Calculated properties

compound & space group & system & theory & remark & result \\
\hline
5-atom rhodium cluster on the α-cristobalite SiO₂(101) surface functionalized with 4.9 NH₂ groups per nm² & - & lowest form found, unreacted with the surface & rev-vdW-DF2 & the same calculation in r2SCAN+rVV10 missed its lab check; may include a change of the surface itself; rests on an intact structure that is metastable against reacting with the surface; the surface is metastable, as it has a lower form & energy cost of splitting off one atom as an isolated adatom 1.77 eV \\
hafnia (HfO₂) & Pca2₁ & Hᵢ-Sr_Hf associate, charge -3, C1 symmetry, local vibrational mode: the highest of 3 & PBEsol at r2SCAN's lattice & - & mode frequency (harmonic) 1425 cm^-1 \\